Calculated properties

1. rhombohedral MgSnF$_{6}$ (magnesium hexafluorostannate) (space group R$\bar{3}$): r2SCAN+D3(BJ) formation energy -3.2 eV per atom
2. cubic SnCuGe (space group F$\bar{4}$3m): AM05 (remark: without LO-TO splitting) highest zone-center phonon frequency 153 cm⁻¹
3. CuInZrSe3 (space group P21/m): optB88-vdW volume 25 Å³ per atom
4. RbYSe2 (space group R-3m), on the lattice of RbScSe2: DFT (r2SCAN) mean distance to the nearest neighbour 2.942 Å, mean distance from the Y site to its 6 nearest neighbours 2.824 Å
5. RbSr2TaO5 (space group Immm): DFT (r2SCAN) volume 16 Å³ per atom
6. hexagonal Y$_{2}$AgAuTe (space group P$\bar{6}$m2), at 6 GPa: DFT (r2SCAN) (remark: without LO-TO splitting) highest zone-center phonon frequency 215 cm⁻¹
7. Rh2CuGe (space group P4/mmm): DFT (PBEsol) (remark: without LO-TO splitting) highest zone-center phonon frequency 269 cm⁻¹
8. HfTiCu (space group I4mm): r2SCAN+SOC density of states within about 0.2 eV of the Fermi level 0.510 states/eV per atom, mean Fermi velocity 3.393 10⁵ m/s